Q: What does ωB97M-V/SMD//B3LYP-D4 give for the NH3 + Si(OH)3(OSiH3) reaction yielding Si(OH)3(NH2) + SiH3(OH) in water (un-ionized molecules at 1 M in pure water, without explicit solvation) (remark: checked against only a few measurements)?
A: The Gibbs free energy change for the reaction at 25 °C is 49.1 kJ/mol and the electronic energy of reaction is 53.6 kJ/mol.

Task: estimate the r2SCAN-D4/SMD//B3LYP-D4 result for the reaction between H2O and Al(OH)2(OAlF(OH)(H2O))(H2O) in water yielding AlF(OH)2(H2O) and Al(OH)3(H2O) (un-ionized molecules at 1 M in pure water, without explicit solvation) (remark: checked against only a few measurements).
Answer: Gibbs free energy change for the reaction at 25 °C 43.5 kJ/mol

Task: estimate the ωB97M-V/SMD//B3LYP-D4 result for the aqueous reaction NH3 + Si(NH2)3(N(SiH3)2) → Si(NH2)4 + SiH3(NHSiH3) (undissociated molecules at 1 mol/L in pure water, no explicit solvent) (remark: checked against only a few measurements).
Answer: Gibbs free energy change for the reaction at 25 °C 11.4 kJ/mol and electronic energy of reaction 25.3 kJ/mol

Task: estimate the ωB97M-V/C-PCM//B3LYP-D4 result for the aqueous reaction H2O2 + Sn(OH)3(OSi(OH)3) → Sn(OH)3(OOH) + Si(OH)4 (undissociated molecules at 1 mol/L in pure water, no explicit solvent) (remark: checked against only a few measurements).
Answer: Gibbs free energy change for the reaction at 25 °C 15.3 kJ/mol

Q: What does DLPNO-CCSD(T)/CBS//B3LYP-D4 plus ωB97M-V/SMD solvation give for the aqueous reaction H2O2 + Si(SiH3)3(SiH2OH) → H2O + Si(SiH3)3(OSiH2OH) (undissociated molecules at 1 mol/L in pure water, no explicit solvent) (remark: checked against only a few measurements)?
A: The Gibbs free energy change for the reaction at 25 °C is -505.6 kJ/mol.

Q: What does ωB97M-V/SMD//B3LYP-D4 give for the H2O + SiCl(OH)2(NHSiH3) reaction yielding SiH3(NH2) + SiCl(OH)3 in water (un-ionized molecules at 1 M in pure water, without explicit solvation) (remark: checked against only a few measurements)?
A: The Gibbs free energy change for the reaction at 25 °C is -34.1 kJ/mol and the electronic energy of reaction is -19.5 kJ/mol.

Q: What does LC-ωPBE-D3(BJ)/SMD//B3LYP-D4 give for the HCl + InCl2(AsH2)(H2O) reaction yielding AsH3 + InCl3(H2O) in water (un-ionized molecules at 1 M in pure water, without explicit solvation) (remark: checked against only a few measurements)?
A: The Gibbs free energy change for the reaction at 25 °C is -35.2 kJ/mol.

Task: estimate the r2SCAN-D4/SMD//B3LYP-D4 result for the HF + Si(GeH3)3(SiH2OH) reaction yielding SiH2F(OH) + SiH(GeH3)3 in water (un-ionized molecules at 1 M in pure water, without explicit solvation) (remark: checked against only a few measurements; the continuum hydrates HF too weakly).
Answer: Gibbs free energy change for the reaction at 25 °C -131.1 kJ/mol

Task: estimate the ωB97M-V/SMD//B3LYP-D4 result for the H2O + SiH(OH)2(SiH3) reaction yielding Si(OH)3(SiH3) + H2 in water (un-ionized molecules at 1 M in pure water, without explicit solvation) (remark: checked against only a few measurements).
Answer: Gibbs free energy change for the reaction at 25 °C -91.1 kJ/mol and electronic energy of reaction -79.8 kJ/mol

Q: What does DLPNO-CCSD(T)/CBS//B3LYP-D4 plus ωB97M-V/SMD solvation give for the Si(OH)(CH3)3 + H2O reaction yielding CH4 + Si(OH)2(CH3)2 in water (un-ionized molecules at 1 M in pure water, without explicit solvation) (remark: checked against only a few measurements)?
A: The Gibbs free energy change for the reaction at 25 °C is -105.1 kJ/mol.

Q: What does LC-ωPBE-D3(BJ)/SMD//B3LYP-D4 give for the aqueous reaction SiF(NH2)2(N(SiH3)2) + H3PO4 → SiF(NH2)2(OP(O)(OH)2) + SiH3(NHSiH3) (un-ionized molecules at 1 M in pure water, without explicit solvation) (remark: checked against only a few measurements)?
A: The Gibbs free energy change for the reaction at 25 °C is -39.8 kJ/mol.

Q: What does r2SCAN-D4/SMD//B3LYP-D4 give for the HF + In(OH)2(NH2)(H2O) reaction yielding NH3 + InF(OH)2(H2O) in water (un-ionized molecules at 1 M in pure water, without explicit solvation) (remark: checked against only a few measurements; the continuum hydrates HF too weakly)?
A: The Gibbs free energy change for the reaction at 25 °C is -9.3 kJ/mol.